La5Si2P2 (110) surface (space group Cmce), La termination above La and Si and, on the other side, La termination above Si by r2SCAN+rVV10 -> mean surface excess energy per unit area 1.18 J/m2, mean direction-averaged surface stress (tensile positive) 1.4 N/m
Bi2Mg4O9 (01-11) surface (space group P-3c1), O termination above Mg and O, from the bulk band edges by HSE06 hybrid DFT -> conduction band minimum below the vacuum level 4.3 eV